{"compound": "a-InGaZnO (In:Ga:Zn = 3:1:2)", "system": "Ga atom (with a share of the trapped electrons; neighbours O at 1.88, 1.94 and 2.00 Å; nearest metal Zn at 2.42 Å; 4.23 Å from the defect) at interstitial H (charge -1; as a hydroxyl; nearest metals Zn at 2.4 Å, Zn at 2.4 Å, Zn at 2.5 Å, In at 2.8 Å and In at 2.9 Å)", "method": "HSE06 ΔSCF on r2SCAN geometries", "remark": "not checked against measurements; a learned potential made the glass; metals trap two of the electrons, and in HSE06 such forms are almost never as stable as charge +1; without the cell's charged background, about 0.2 eV higher per unit of positive charge", "core-level Ga 2p binding-energy shift (relative to its element's mean in the defect-free film) [eV]": -0.57}
{"compound": "LiAl3", "space_group": "Pm-3m", "system": "random vacancies on the Al sublattice, 5.8 defects per 100 lattice sites, i.e. 8% of the Al sublattice", "method": "PBEsol", "typical distance from Li to the nearest Li [Å]": 3.88, "typical distance from Li to the nearest Al [Å]": 2.78, "typical distance from Al to the nearest Al [Å]": 2.79}
{"compound": "hydroxylated (101) surface of α-cristobalite SiO2, 4.9 OH nm⁻², all single silanols", "system": "reaction O-WCl4* + GeH4 → O-WHCl3* + GeH3Cl (ligand swap with a co-reactant; following O-H* + WCl5 → O-WCl4* + HCl; the grafted W is bonded to one O and one OH of the surface), in-plane supercell area 1.63 nm²", "method": "transition-state theory on rev-vdW-DF2//r2SCAN+rVV10", "remark": "not checked against measurements", "log10 of the rate constant of crossing the barrier in s⁻¹ (from the adsorbed state, 300 °C)": 4.2, "log10 of the rate constant of crossing the barrier in s⁻¹ (from the adsorbed state, 400 °C)": 5.4}
{"compound": "(2H)_O in low-density a-InGaZnO4 (density 5.53 g/cm³)", "system": "mean over sites, Fermi level at the conduction band minimum, against ½O2 and ½H2", "method": "HSE06 (relaxed in HSE06)", "remark": "a learned potential made the glass; not checked against measurements", "formation energy (charge +2) [eV]": 2.78, "formation energy (charge 0) [eV]": 3.43}
{"compound": "fluorinated β-Ga2O3(010), with 2.9 terminal F and 8.7 bridging F per nm²", "system": "band of the antisymmetric Ga-F stretch of F bonded to two Ga (mixed with the skeletal bend at Ga bonded to two F and three O; 4 modes per cell), 1.4 nm² per periodic cell", "method": "r2SCAN+rVV10", "remark": "such values missed their lab check in r2SCAN+rVV10; noisy force constants", "harmonic wavenumber (intensity-weighted mean) [cm-1]": 549}
{"compound": "N2H4* → NH2NH* + H* on ethylbenzene-precovered Ru(0001) (1.3 molecules/nm²)", "system": "1.59 nm² cell, PhEt: ethylbenzene", "method": "r2SCAN+rVV10//rev-vdW-DF2", "remark": "the same calculation in rev-vdW-DF2 missed its lab check on clean surfaces' barriers; any barrier to entering the layer is left out", "energy of the transition state relative to the gas-phase reactant [eV]": -0.60}
{"compound": "cleavage of hydrogen from surface-bound CNH, with CN and H both staying adsorbed, on CoSi2(111) terminated by silicon", "method": "r2SCAN+rVV10//rev-vdW-DF2", "remark": "the same calculation in rev-vdW-DF2 missed its lab check", "activation barrier from the adsorbed reactant [eV]": 1.24}
{"compound": "hydroxylated anatase TiO2(001) (4.7 terminal OH per nm²) with adsorbed SiCl4", "system": "molecular adsorbate, areal density 0.78 nm⁻²", "method": "rev-vdW-DF2//r2SCAN+rVV10", "remark": "not checked against measurements; the real surface's reconstruction is left out", "adsorption energy (negative if bound) [eV]": -0.45}
{"compound": "ordered Hf0.5Zr0.5O2", "space_group": "Pc", "system": "H–Y complex (H_i–Y_Hf), polar orthorhombic phase, Hf and Zr in alternate (001) planes, charge 0, C1 symmetry, local vibrational mode: the highest of 2, mainly a stretch of O-H", "method": "r2SCAN", "harmonic wavenumber [cm-1]": 3587, "harmonic wavenumber (D in place of the defect's H) [cm-1]": 2608, "harmonic wavenumber (¹⁸O in place of ¹⁶O at an O 0.97 Å from the defect's H) [cm-1]": 3576}
{"compound": "amorphous HfO2 surface bearing 6.7 OH groups per nm²", "system": "reaction benzaldehyde → benzaldehyde* (bound by its C and its O), 1.19 nm² slab cell, gas phase at 10 Pa", "method": "transition-state theory on rev-vdW-DF2//r2SCAN+rVV10", "remark": "this method missed its lab check on sticking probabilities; one patch of a glass that a learned potential made; the product can fall back, so it assumes a further step that takes 1 s", "log10 of the net rate per site in s⁻¹, ignoring competing reactions (150 °C)": -8.4, "log10 of the net rate per site in s⁻¹, ignoring competing reactions (250 °C)": -9.6, "log10 of the net rate per site in s⁻¹, ignoring competing reactions (350 °C)": -10.4, "log10 of the net rate per site in s⁻¹, ignoring competing reactions (450 °C)": -11.0}
{"compound": "Mo (110), bare", "system": "reaction MoO2Cl2 → MoO2Cl* + Cl* at a full inhibitor layer of bis(dimethylamino)dimethylsilane (bound by SiMe2(NMe2)2 → SiC6H17N2* + ½ H2; 2.0 per nm²), 1.54 nm² slab cell, gas phase at 10 Pa", "method": "transition-state theory on optB88-vdW//r2SCAN+rVV10", "remark": "not checked against measurements; from a constrained structure, not a true saddle; the adsorbed precursor is ionized, so this holds only at about one per cell; the inhibitors move aside, over an unknown barrier; the top may be a constrained point on the way into the layer; with estimated vibrations", "Arrhenius activation energy of the reaction from the adsorbed state (400 °C) [eV]": 0.14, "log10 of the rate constant of the reaction from the adsorbed state in s⁻¹ (400 °C)": 10.8}
{"compound": "zinc-blende indium phosphide", "space_group": "F-43m", "system": "Er incorporated on the In sublattice, with the pure elements as reservoirs", "method": "rev-vdW-DF2 with HSE06 band edges", "remark": "the guest's 4f shell is frozen; not checked against measurements", "formation energy with Fermi level in mid gap [eV]": -1.17, "most stable charge with Fermi level in mid gap [e]": 0.00}